Calculated properties

formula; space group; functional; result
La₃NiInS₇; P6₃, hexagonal; r2SCAN shifted to the HSE06 gap; "direct absorption edge (α = 1 μm⁻¹) 3.03 eV; theoretical absorption onset relative to the band gap 0.07 eV; direct absorption edge (α = 10 μm⁻¹) 3.12 eV; direct optical absorption coefficient α at λ = 589 nm 0.00 per μm; theoretical maximum power conversion efficiency of a 0.5 μm thick solar cell from direct absorption 4.1 %"
Rb₂S₂; P6̄2m, hexagonal; HSE06; theoretical bandgap energy 2.68 eV
MnRuAs2; Pmn21; r²SCAN; density of states at the Fermi energy 0.46 per eV per atom
Y₃Ga₂Si₂; C2/m, monoclinic; r²SCAN; "interband contribution to ε_2 at 3 eV 14; interband contribution to ε_2 at 5 eV 9.5"
LiPbNpO₅; C2/c, monoclinic; r²SCAN; "theoretical min. direct gap 1.36 eV; bandgap calculated with spin–orbit coupling (SOC) 1.08 eV"
YAlSe₃; Pm, monoclinic; r2SCAN+rVV10; V/N 31.0 Å³/atom
Ca2Ir2Sn; C2/c; r²SCAN; "optical reflectivity R at 450 nm 45 %; optical reflectivity R at 550 nm 45 %; optical reflectivity R at 633 nm 42 %; optical reflectivity R at 650 nm 42 %"
Ti₁₀GeSb₆; P3̄1m, trigonal; r²SCAN; "interband contribution to ε_2 at 3 eV 11; interband contribution to ε_2 at 5 eV 12"